Calculated properties

Q: What does r2SCAN+D4 give for a (11-20)-oriented Be1 S1 Se2 Zn2 surface (P3m1) (5.7 Å thick layer)?
A: The E_vac − E_VBM is 6.17 eV.